Calculated properties

1. α-Ge₃N₄, neutral H interstitial, simulation box of 28 atoms: DFT (PBEsol) maximum change in position of a host atom 0.125 Å